Simulation summary

Within transition-state theory on rev-vdW-DF2//r2SCAN+rVV10, the reaction MoCl5 → MoCl4* + Cl* at a full inhibitor layer of p-toluidine (bound by toluidine → C7H8N* + ½ H2; 2.0 per nm²), less one molecule per cell, on clean (110) surface of tungsten (1.48 nm² cell, gas at 10 Pa) (remark: not checked against measurements; from a constrained structure, not a true saddle; other bonds change too; with estimated vibrations) is found to have a common logarithm of the rate coefficient for the reverse process (per second) at 400 °C of 10.4.